Crystal	Space group	System	Method	Remark	E_vac − E_VBM [eV]
molybdenum dioxide	-	(111) thin film, around 8 Å in thickness	HSEsol	-	6.0
Mg2MnCl6	-	oxygen replacing chlorine (O_Cl) (next to 1 Mg and 2 Mn) in a sheet, site fraction 1/18	HISS	doubtful	8.0
rhombohedral In4P3Sb (11-20)	R3m	slab thickness = 10.7 Å	r2SCAN+D3(BJ)+SOC	-	5.0
IrSbP	P21/c	(010) surface, 6.2 Å film	HSE06	-	5.3
tetragonal CdHg4Se2Te3 (100)	I-4m2	slab thickness = 9.0 Å	rMS-RPBEl	-	5.0
NbSe2I2	C2/m	sheet, 2 layers	TASK	-	5.3
SnZnS2	-	atomically thin sheet	AM05	doubtful	5.8
rhombohedral CaLaAsSe (11-20)	R3m	slab thickness = 10.7 Å	BEEF-vdW	-	4.0